DFT results

H atom in an interstitial position near the boundary between orthorhombic HfO2(100) and amorphous SiO2, 4.0 Å into orthorhombic HfO2 from interface 2, bonded to 1 O in charge state +1 and to 3 Hf in charge state -1
functional: TASK
remark: one site in one model; shallow levels aren't counted
equilibrium defect charge state for EF at the orthorhombic HfO2 VBM: 1 e
stable charge state with the Fermi level at the CBM of orthorhombic HfO2: -1 e